DFT (r2SCAN) gives SrCu₂ (P6/mmm) a main component Vzz of the EFG tensor at Sr of -3.30 ×10²¹ V/m², an asymmetry parameter η of the Sr EFG tensor of 0.00, an abs(CQ) for Sr of 24.4 MHz, a highest zero-field quadrupole resonance frequency of the Sr nuclei of 4.06 MHz, a main component Vzz of the EFG tensor at Cu of 4.19 ×10²¹ V/m² and an asymmetry parameter η of the Cu EFG tensor of 0.00.

DFT (r2SCAN) predicts that Rb₃Ca₂PaO₆ (C2/m) has a main component Vzz of the EFG tensor at Ca of 3.02 ×10²¹ V/m², an asymmetry parameter η of the Ca EFG tensor of 0.08, an abs(CQ) for Ca of 2.98 MHz, a highest zero-field quadrupole resonance frequency of the Ca nuclei of 0.639 MHz, a main component Vzz of the EFG tensor at Pa of 41.5 ×10²¹ V/m² and an asymmetry parameter η of the Pa EFG tensor of 0.04.

DFT (r2SCAN) gives Ba₂ZnAl₂ (Immm) a main component Vzz of the EFG tensor at Ba of -2.88 ×10²¹ V/m², an asymmetry parameter η of the Ba EFG tensor of 0.86, an abs(CQ) for Ba of 16.5 MHz, a highest zero-field quadrupole resonance frequency of the Ba nuclei of 9.18 MHz, a main component Vzz of the EFG tensor at Zn of -7.84 ×10²¹ V/m² and an asymmetry parameter η of the Zn EFG tensor of 0.79.

DFT (r2SCAN) predicts that Ca₂InTaO₆ (C2/m) has a main component Vzz of the EFG tensor at Ca of -2.92 ×10²¹ V/m², an asymmetry parameter η of the Ca EFG tensor of 0.52, an abs(CQ) for Ca of 2.89 MHz, a highest zero-field quadrupole resonance frequency of the Ca nuclei of 0.601 MHz, a main component Vzz of the EFG tensor at In of -3.03 ×10²¹ V/m² and an asymmetry parameter η of the In EFG tensor of 0.98.

DFT (r2SCAN) gives Ni₂IrSn₄ (C2/m) a main component Vzz of the EFG tensor at Ni of 2.86 ×10²¹ V/m², an asymmetry parameter η of the Ni EFG tensor of 0.08, an abs(CQ) for Ni of 11.2 MHz and a highest zero-field quadrupole resonance frequency of the Ni nuclei of 5.61 MHz.

r2SCAN+rVV10 predicts that Y5GaSe5 (C2/m) has a main component Vzz of the EFG tensor at Ga of -1.12 ×10²¹ V/m², an asymmetry parameter η of the Ga EFG tensor of 0.34, an abs(CQ) for Ga of 4.61 MHz and a highest zero-field quadrupole resonance frequency of the Ga nuclei of 2.35 MHz.

DFT (r2SCAN) predicts that ScZrPt₆ (P4/mmm) has a main component Vzz of the EFG tensor at Sc of 0.17 ×10²¹ V/m², an asymmetry parameter η of the Sc EFG tensor of 0.00, an abs(CQ) for Sc of 0.881 MHz, a highest zero-field quadrupole resonance frequency of the Sc nuclei of 0.189 MHz, a main component Vzz of the EFG tensor at Zr of -0.31 ×10²¹ V/m² and an asymmetry parameter η of the Zr EFG tensor of 0.00.

r2SCAN+rVV10 gives TlBiMgBr₆ (P3̄1c) a main component Vzz of the EFG tensor at Mg of -0.10 ×10²¹ V/m², an asymmetry parameter η of the Mg EFG tensor of 0.00, an abs(CQ) for Mg of 0.479 MHz, a highest zero-field quadrupole resonance frequency of the Mg nuclei of 0.144 MHz, a main component Vzz of the EFG tensor at Br of -17.8 ×10²¹ V/m² and an asymmetry parameter η of the Br EFG tensor of 0.93.

DFT (r2SCAN) gives YPdCuZn (R3m) a main component Vzz of the EFG tensor at Cu of 5.70 ×10²¹ V/m², an asymmetry parameter η of the Cu EFG tensor of 0.00, an abs(CQ) for Cu of 30.3 MHz, a highest zero-field quadrupole resonance frequency of the Cu nuclei of 15.2 MHz, a main component Vzz of the EFG tensor at Zn of 7.15 ×10²¹ V/m² and an asymmetry parameter η of the Zn EFG tensor of 0.00.

DFT (r2SCAN) gives YMg5Ir (Cmcm) a main component Vzz of the EFG tensor at Y of 9.59 ×10²¹ V/m² and an asymmetry parameter η of the Y EFG tensor of 0.68.

DFT (r2SCAN) gives TiCr6P4 (P-6m2) a main component Vzz of the EFG tensor at Ti of 0.74 ×10²¹ V/m², an asymmetry parameter η of the Ti EFG tensor of 0.98, an abs(CQ) for Ti of 4.41 MHz and a highest zero-field quadrupole resonance frequency of the Ti nuclei of 0.847 MHz.

DFT (r2SCAN) predicts that VGaAl₂ (I4/mmm) has a main component Vzz of the EFG tensor at V of -6.32 ×10²¹ V/m², an asymmetry parameter η of the V EFG tensor of 0.00, an abs(CQ) for V of 7.95 MHz, a highest zero-field quadrupole resonance frequency of the V nuclei of 1.70 MHz, a main component Vzz of the EFG tensor at Ga of 10.4 ×10²¹ V/m² and an asymmetry parameter η of the Ga EFG tensor of 0.00.

DFT (r2SCAN) predicts that Sc₂CuGe (P2₁/m) has a main component Vzz of the EFG tensor at Cu of 5.87 ×10²¹ V/m², an asymmetry parameter η of the Cu EFG tensor of 0.38, an abs(CQ) for Cu of 31.2 MHz, a highest zero-field quadrupole resonance frequency of the Cu nuclei of 16.0 MHz, a main component Vzz of the EFG tensor at Ge of 2.47 ×10²¹ V/m² and an asymmetry parameter η of the Ge EFG tensor of 0.26.

r2SCAN+rVV10 gives Cs₃Sn₂I₉ (P3̄m1) a main component Vzz of the EFG tensor at Sn of -1.92 ×10²¹ V/m² and an asymmetry parameter η of the Sn EFG tensor of 0.00.

DFT (r2SCAN) predicts that SnV4O12 (C2) has a main component Vzz of the EFG tensor at Sn of -6.61 ×10²¹ V/m² and an asymmetry parameter η of the Sn EFG tensor of 0.10.

r2SCAN+rVV10 gives RbFeZrSe₃ (P2₁/m) a main component Vzz of the EFG tensor at Zr of 1.82 ×10²¹ V/m², an asymmetry parameter η of the Zr EFG tensor of 0.33, an abs(CQ) for Zr of 7.74 MHz and a highest zero-field quadrupole resonance frequency of the Zr nuclei of 2.28 MHz.

DFT (r2SCAN) predicts that YTiPd₆ (P4/mmm) has a main component Vzz of the EFG tensor at Y of 0.75 ×10²¹ V/m², an asymmetry parameter η of the Y EFG tensor of 0.00, a main component Vzz of the EFG tensor at Ti of -0.61 ×10²¹ V/m², an asymmetry parameter η of the Ti EFG tensor of 0.00, an abs(CQ) for Ti of 3.66 MHz and a highest zero-field quadrupole resonance frequency of the Ti nuclei of 0.784 MHz.

DFT (r2SCAN) predicts that MgRuAl₄ (Pmma) has a main component Vzz of the EFG tensor at Mg of -1.59 ×10²¹ V/m², an asymmetry parameter η of the Mg EFG tensor of 0.10, an abs(CQ) for Mg of 7.66 MHz, a highest zero-field quadrupole resonance frequency of the Mg nuclei of 2.29 MHz, a main component Vzz of the EFG tensor at Ru of 4.23 ×10²¹ V/m² and an asymmetry parameter η of the Ru EFG tensor of 0.13.

DFT (r2SCAN) predicts that Mg6AlBi (Amm2) has a main component Vzz of the EFG tensor at Al of -1.28 ×10²¹ V/m², an asymmetry parameter η of the Al EFG tensor of 0.13, an abs(CQ) for Al of 4.54 MHz, a highest zero-field quadrupole resonance frequency of the Al nuclei of 1.36 MHz, a main component Vzz of the EFG tensor at Bi of 18.1 ×10²¹ V/m² and an asymmetry parameter η of the Bi EFG tensor of 0.86.

r2SCAN+rVV10 gives PON₉ (P2₁/c) a main component Vzz of the EFG tensor at P of -5.12 ×10²¹ V/m², an asymmetry parameter η of the P EFG tensor of 0.37, a main component Vzz of the EFG tensor at O of 7.13 ×10²¹ V/m², an asymmetry parameter η of the O EFG tensor of 0.18, an abs(CQ) for O of 4.41 MHz and a highest zero-field quadrupole resonance frequency of the O nuclei of 1.32 MHz.

r2SCAN+rVV10 gives Rb₂TaCl₄F₂ (C2/m) a main component Vzz of the EFG tensor at Rb of -0.48 ×10²¹ V/m², an asymmetry parameter η of the Rb EFG tensor of 0.46, an abs(CQ) for Rb of 1.56 MHz, a highest zero-field quadrupole resonance frequency of the Rb nuclei of 0.805 MHz, a main component Vzz of the EFG tensor at Ta of -15.9 ×10²¹ V/m² and an asymmetry parameter η of the Ta EFG tensor of 0.08.

DFT (r2SCAN) gives Ti2Pd3Au6 (C2/m) a main component Vzz of the EFG tensor at Ti of -1.51 ×10²¹ V/m², an asymmetry parameter η of the Ti EFG tensor of 0.65, an abs(CQ) for Ti of 9.05 MHz and a highest zero-field quadrupole resonance frequency of the Ti nuclei of 1.85 MHz.

r2SCAN+rVV10 gives Cs₂Cr₂USe₆ (C2/m) a main component Vzz of the EFG tensor at Cs of -15.2 ×10²¹ V/m², an asymmetry parameter η of the Cs EFG tensor of 0.10, an abs(CQ) for Cs of 1.26 MHz, a highest zero-field quadrupole resonance frequency of the Cs nuclei of 0.269 MHz, a main component Vzz of the EFG tensor at Cr of -0.68 ×10²¹ V/m² and an asymmetry parameter η of the Cr EFG tensor of 0.19.

DFT (r2SCAN) predicts that SrRh₃B₂ (P6/mmm) has a main component Vzz of the EFG tensor at B of 0.15 ×10²¹ V/m², an asymmetry parameter η of the B EFG tensor of 0.00, an abs(CQ) for B of 0.151 MHz and a highest zero-field quadrupole resonance frequency of the B nuclei of 0.075 MHz.